First-principles data

1. bare MgO(100) slab, etch step *Mg + *OH + HCl(g) → *Mg-Cl + H2O(g) (HCl turning OH into H2O; once the site has reacted with 1 HCl), in-plane cell area of 1.41 nm²: RPBE//r2SCAN+rVV10 (remark: not checked against measurements; the product is barely a minimum) reverse barrier (from the adsorbed products) 0.02 eV